Simulation summary

BaPdZn2 (Cmcm); GGA-PBEsol; bulk modulus: 49 GPa
ordered Ta0.5Nb2.5W (I4/mmm), (100) slab, 4.6-Å-thick slab; HSE06 hybrid DFT; calculated band gap: 0.00 eV
LaPd2Ga (R-3m), (11-20) slab, 13.1-Å-thick slab; HSE06 hybrid DFT; density of states within about 0.2 eV of the Fermi level: 0.486 states/eV per atom
Mg3Cd5Te8 (Pm), neutral Mg vacancy (site 3 of 3), 32-atom cell; r2SCAN+D3(BJ)-ATM; net spin moment of the cell: 2 μB; largest spin moment on one atom: 0.381 μB
Pd13Cu3 (Amm2); GGA-PBEsol; density of states within about 0.4 eV of the Fermi level: 1.434 states/eV per atom
Na4Li4HfSnO8 (P-1); HSE12; calculated band gap: 4.70 eV
La2Ni3PtSi4 (P-4m2); r2SCAN meta-GGA; calculated band gap: 0.00 eV
Ga4P3Bi (P-43m); r2SCAN meta-GGA; density: 5.295 g/cm³; mean distance to the nearest neighbour: 2.433 Å; lattice constant a: 5.669 Å; mean distance from P to its 4 nearest neighbours: 2.409 Å
Y6MnAs2 (P31m), point defect Ga_As, 1 of 6 replaced; r2SCAN meta-GGA; density of states within about 0.4 eV of the Fermi level: 0.562 states/eV per atom; spin polarisation near the Fermi level: 26.77 %; net spin moment of the cell: 3.413 μB; largest spin moment on one atom: 3.841 μB
SrAu4Sb (F-43m), neutral Au-on-Sb antisite, 24-atom cell, from the pure elements; GGA-PBEsol; formation energy: 0.05 eV
YRhBC (P4/nmm); rMS-RPBEl; density of states within about 0.4 eV of the Fermi level: 0.448 states/eV per atom
alpha-Ga2O3 (R-3c), (11-20) surface, 5.0 Å film; HISS (remark: doubtful: it includes the strain energy of another functional's geometry); surface energy: 1.61 J/m2
HfZr2TiN4 (P3m1); GGA-PBEsol; volume: 11.1 Å³/atom
MgSc3In2, slab cut parallel to the (10-10) plane, roughly 9 Å in thickness, a {211} face of the cubic parent, outermost indium substituted with aluminum; DFT-LDA; density of states within about 0.2 eV of the Fermi level: 1.169 states/eV per atom
Hf3C2O (C2/m), (100) slab, 9.7-Å-thick slab; r2SCAN meta-GGA; surface energy: 2.70 J/m2
PdZn8 (I4/mmm); SevenNet-0 (machine-learned potential); elastic constant C11: 68.26 GPa; elastic constant C12: 92.09 GPa; elastic constant C13: 73.63 GPa; elastic constant C33: 94.53 GPa; elastic constant C44: -8.01 GPa
BaSrBi4O8 (Cm); r2SCAN+D3(BJ); density: 7.636 g/cm³; mean distance to the nearest neighbour: 2.142 Å; lattice constant b: 4.385 Å; β of the conventional cell: 92.79 °; mean distance from Sr to its 7 nearest neighbours: 2.642 Å; mean distance from Ba to its 7 nearest neighbours: 2.721 Å
VB (Pnma), point defect v_B^0, periodic cell with 32 atoms; r2SCAN meta-GGA; density of states within about 0.4 eV of the Fermi level: 0.381 states/eV per atom
CaRuBN (P4/nmm), point defect P_N, 1 of 8 replaced; HSE03; density of states within about 0.4 eV of the Fermi level: 0.281 states/eV per atom
ZrTi2SiO8 (Cmmm), (010) slab, 9.7-Å-thick slab; HISS; ionization energy: 8.47 eV
Ti6CN (P-31c), point defect N_C^0, 48-atom supercell, referenced to the pure elements; HSE06 hybrid DFT (remark: doubtful: it includes the strain energy of another functional's geometry); formation energy: -2.21 eV
Mo2N3 (Cm), (010) slab, 12.8-Å-thick slab; HSE06 hybrid DFT (remark: doubtful: the gap is so narrow that the bands may be crossed or inverted); calculated smallest direct gap: 0.414 eV
Mn5Te6 (R-3); GGA-PBEsol; bulk modulus: 40 GPa
Pb4SnSeTe4 (R-3m); GGA-PBEsol; hole mass (harmonic mean over directions): 0.100 m_e; shear modulus (Hill average): 28.48 GPa; Young's modulus (Hill average): 71.05 GPa; elastic constant C11: 83.46 GPa; elastic constant C12: 21.07 GPa
Sc2NbPt9 (P4/mmm), point defect Hf_Sc, 1 of 4 replaced; HSE06 hybrid DFT; density of states within about 0.4 eV of the Fermi level: 0.211 states/eV per atom
Ca2IrPd3Ga4 (P-4m2), point defect Ir_i^0, periodic cell with 30 atoms; GGA-PBEsol; density of states within about 0.4 eV of the Fermi level: 0.403 states/eV per atom
La3PAs2 (Immm), (100) slab, 8.6-Å-thick slab; BEEF-vdW; ionization energy: 3.76 eV
ScCuGa2 (Cmcm), Pt substituting for Cu, 1 in 8; r2SCAN meta-GGA; density of states within about 0.4 eV of the Fermi level: 0.357 states/eV per atom
Sr2TiRuO6 (Fm-3m), point defect Ba_Sr, 1 of 8 replaced; r2SCAN+rVV10 (remark: doubtful: it includes the strain energy of another functional's geometry); substitution energy: 0.16 eV
Pt5SSe8Te (P3m1); optB88-vdW; density of states within about 0.4 eV of the Fermi level: 0.273 states/eV per atom
LaIrAl6 (P4/mmm); r2SCAN meta-GGA; lattice constant a: 4.294 Å; lattice constant c: 8.422 Å
Zr4VMo5Ir2 (Amm2); GGA-PBEsol; density of states within about 0.4 eV of the Fermi level: 0.820 states/eV per atom; energy of mixing from Zr2V3Ir and Zr2Mo3Ir in the P63/mmc structure: -9.479 meV/atom